At the r²SCAN level, TaMn2Co3 [Cmmm] (remark: without LO-TO splitting) shows a maximum zone-center phonon frequency (no LO-TO splitting) of 276 1/cm.